With HSE06 hybrid DFT, we obtain for tetragonal In2BiSe (No. 141) a calculated Eg of 0.00 eV.